{"formula": "RuCaSr₂O₆", "sg": "I4/m", "xc": "DFT-PBEsol", "remark": "doubtful", "avg. NN distance rNN [angstrom]": 2.070}
{"formula": "ZnPt₂Cu", "sg": "I-4m2", "xc": "DFT-PBEsol", "cell volume per atom [Å^3/atom]": 13.8}